Computed values

Formula	System	Method	Remark	Thermodynamic transition level ε(+4/+3) relative to the valence band maximum of amorphous InGaZnO4 [eV]	Thermodynamic transition level ε(+4/+2) relative to the valence band maximum of amorphous InGaZnO4 [eV]	Thermodynamic transition level ε(+2/+1) relative to the valence band maximum of amorphous InGaZnO4 [eV]
W on Ga's site with added H near the interface of amorphous SiO2 on amorphous InGaZnO4 (model 2)	1.8 Å into the amorphous InGaZnO4 from interface 1	HSE06	one site in one model; one charge is only metastable; the glass itself may hold the carrier; the passivant doesn't stay bonded at the defect; includes a wider rearrangement of the stack; an unsure charge correction; not checked against measurements	3.23	2.78	3.05